Calculated properties

V11Ir (Immm)
functional: r2SCAN
reflectivity at 450 nm: 54 %
reflectivity at 550 nm: 57 %
reflectivity at 633 nm: 58 %
reflectivity at 650 nm: 58 %

In₂P₄Sr₃ (Pnnm, #58)
functional: r2SCAN+rVV10
pressure derivative of the band gap: 30.7 meV/GPa
calculated volumetric deformation potential of the energy gap: -1.41 eV
calculated rate of change of the minimum vertical gap with the natural logarithm of volume: -1.41 eV
bulk modulus: 46.1 GPa

AlBiSe₂ (R-3m, #166)
functional: r2SCAN+rVV10
occupied Se 4p band center relative to the Fermi level: -3.16 eV

Cs₃F₇Pu (Cm, #8)
functional: r2SCAN+U
number of 5p electrons per cesium atom in filled states: 5.9
DOS-weighted average of E − E_VBM over occupied Cs 5p states: -6.07 eV
number of 6d electrons per plutonium atom in filled states: 1.2
DOS-weighted average of E − E_VBM over occupied Pu 6d states: -3.27 eV
number of 5f electrons per plutonium atom in filled states: 4.6
DOS-weighted average of E − E_VBM over occupied Pu 5f states: -1.06 eV

CrLi₃O₈V₄ (C2/m, #12)
functional: HSE06
calculated electronic band gap: 0.8 eV

IrMnRuV (F-43m, #216)
functional: r2SCAN
minimum Mn–Ir interatomic distance: 2.61 Å
minimum Mn–Ru interatomic distance: 2.61 Å
minimum V–Ru interatomic distance: 2.61 Å

Ag₂GaS₃ (Imm2, #44)
functional: r2SCAN
principal component of the electric field gradient at the silver site: 3.67 ×10²¹ V/m²
EFG asymmetry parameter η at the Ag site: 0.49
principal component of the electric field gradient at the gallium site: -2.56 ×10²¹ V/m²
EFG asymmetry parameter η at the Ga site: 0.54
abs(C_Q) for Ga: 10.6 MHz
max. NQR freq. (Ga): 5.55 MHz

Br₂FLa (P6₃/mmc, #194)
functional: r2SCAN+SOC
SOC-induced valence-band spin splitting: 0.00 meV
valence-band spin-splitting constant: 0.00 eV Å
magnitude of the conduction-band spin splitting: 0.00 meV
linear spin-splitting coefficient of the conduction band: 0.00 eV Å

FePtRhTi (I-4m2, #119)
functional: r2SCAN
volume-specific absorption cross-section σ_abs/V of a small sphere in H₂O (400–700 nm): 9.3 μm²/μm³
volume-specific absorption cross-section σ_abs/V of a small sphere in H₂O (700–1350 nm): 3.5 μm²/μm³

Cs₃ScSe₃ (C2/m, #12)
functional: r2SCAN+rVV10
conduction-band effective mass along the bc-plane normal: 1.0 m0
electron effective mass along [001]: 3.7 m0
electron m* (∥ b): 7.5 m0

ordered Cs₀.₅K₀.₅TlI₂ (P2/m, #10)
functional: r2SCAN+rVV10
E_f: -1.2 eV/atom

Fr4OsO6 (R-3c)
functional: r2SCAN
average QTAIM charge of Fr: 0.89 e
average QTAIM charge of Os: 2.90 e
average QTAIM charge of O: -1.08 e

Ga₄SrY (I-4m2, #119)
functional: r2SCAN
Bader volume averaged over Sr sites: 18.9 Å^3
Bader volume averaged over Y sites: 18.1 Å^3
Bader volume averaged over Ga sites: 24.9 Å^3

Cl₄Na₂O₂Pu (C2/m, #12)
functional: r2SCAN shifted to the HSE06 gap
refractive index at 589 nm at 26° to the c axis: 1.77
index of refraction for b-polarized light (589 nm): 1.82
refractive index at 589 nm in a direction 22° from the a axis: 1.83

H₄K₂O₆Te (C2/c, #15)
functional: r2SCAN+rVV10
in-plane electron effective mass: 0.61 m0
electron DOS effective mass: 0.58 m0
electron effective density of states (Nc) at room temperature: 1.1e+19 cm^-3
energy separation between the two lowest conduction bands: 1.40 eV
m_h* (DOS): 30 m0
effective density of states for holes at room temperature: 4.2e+21 cm^-3

Rb2NaNpCl6 (P21/c)
functional: r2SCAN+U
principal component of the electric field gradient at the rubidium site: -1.41 ×10²¹ V/m²
EFG asymmetry parameter η at the Rb site: 0.37
abs(C_Q) for Rb: 4.57 MHz
max. NQR freq. (Rb): 2.33 MHz
principal component of the electric field gradient at the sodium site: -0.133 ×10²¹ V/m²
EFG asymmetry parameter η at the Na site: 0.79